Calculated properties

[transition-state theory on HSE06-D3(BJ)//r²SCAN+rVV10 (no better than guessing on published processes)] a-MoO3 vs. a-SiO2 substrate pair (the former modeling Mo native oxide with 4.1 OH/nm², the latter with 4.1 OH/nm²), initial uptake of (cyclopentadienyl)trimethoxohafnium with no inhibitor, precursor partial pressure 10 Pa (remark: r2SCAN+rVV10 missed its lab check on sticking probabilities; first steps on ideal surfaces, not a film's selectivity; one patch of a glass that a learned potential made; the slab has a lower form; this approach missed its lab check on selectivity; uptake on oxidised Mo is rough): lg of the uptake rate on surface-oxidised Mo relative to that on SiO2, at 150 °C = -0.1, lg of the uptake rate on surface-oxidised Mo relative to that on SiO2, at 250 °C = -1.1, lg of the uptake rate on surface-oxidised Mo relative to that on SiO2, at 350 °C = -1.9